DFT results

According to r2SCAN with HSE06 band edges, interstitial O in alpha-AgGaO₂ (#166) (chemical potentials set by the host's decomposition products) has a formation energy ΔEf with the Fermi level at the center of the bandgap of 3.16 eV.
At the DD-RSH-CAM level, a Se substitutional on P in rhombohedral Cu₄SnP₁₀ (#160) (9b site (0.16, 0.84, 0.83)) shows a charge-state transition level (0/1+) referenced to the VBM of 0.97 eV and a charge-state transition level (0/1+) under the CBM of 0.01 eV.
At the r2SCAN with HSE06 band edges level, Cu vacancy in Y3CuGeSe7 (P63) (in the growth that favours it most) shows a formation energy ΔEf with the Fermi level at the center of the bandgap of 0.41 eV.
At the PBE0 level, the Ti–vacancy complex (Ti_Hf–V_Hf) in m-HfO₂ (remark: the host may rearrange around Ti_Hf–v_Hf(0); the host may rearrange around Ti_Hf–v_Hf(-1); Ti_Hf–v_Hf can rearrange into a lower defect) shows a charge-state transition level (1−/0) referenced to the VBM of 2.31 eV.
At the r2SCAN with HSE06 band edges level, a F substitutional on S in mohite (Cu₂SnS₃) (4a site (0.37, 0.09, 0.12), most favorable growth conditions for the defect) (remark: further charges may be stable) shows a formation energy ΔEf with the Fermi level at the center of the bandgap of 1.41 eV.
According to DFT-HSE06, interstitial W in rhombohedral La₆WO₁₂ (#148) (remark: further charges may be stable) has a charge-state transition level (5+/6+) referenced to the VBM of 2.19 eV, a charge-state transition level (5+/6+) under the CBM of 2.38 eV, a charge-state transition level (4+/5+) referenced to the VBM of 2.35 eV, a charge-state transition level (4+/5+) under the CBM of 2.22 eV, a charge-state transition level (3+/4+) referenced to the VBM of 2.99 eV and a charge-state transition level (3+/4+) under the CBM of 1.58 eV.
According to DFT-HSE06, Mg on C's site next to Si on C's site in C (Fd-3m) has a net spin moment at charge +1 of 1 μB, a net spin moment at charge 0 of 0 μB, a net spin moment at charge -1 of 1 μB and a net spin moment at charge -2 of 0 μB.
According to r2SCAN+rVV10, orthorhombic K₂OsCOBr₅ (0 1 1) (#62) (top layer O, then KBr, from the bulk band edges) has a conduction band minimum below the vacuum level of 5.1 eV.
According to DFT-r2SCAN, a single C ↔ Fe site swap in orthorhombic Fe₂C (#58) (charge: 0) (remark: ends as another defect, in which an exchanged atom lies far from the site that it was given) has an antisite pair formation energy (nearby sites) of 4.08 eV.
According to DFT-r2SCAN, a neutral F vacancy in orthorhombic BaF2 (Pnma) (site 4c at 0.47 0.25 0.83, F-rich) has an energy of formation with atoms fixed at their unrelaxed positions of 6.66 eV and a change in net magnetic moment of 1 μB.
According to DFT-HSE06, Agᵢ migration in tetragonal SnO₂ (#136) (rutile, q = +1) has a migration barrier Em in the [0 0 1] direction of 0.12 eV.
According to r2SCAN+U, the (1-12) surface of Na4FeO4 (P-1) (ending in O (out of Na4O4) over Na (out of Na2FeO2), NaFeO2 (out of Na2FeO2), Na4O3 (out of Na4O4) and Na2FeO2, from the bulk band edges) has a conduction band minimum below the vacuum level of 3.4 eV.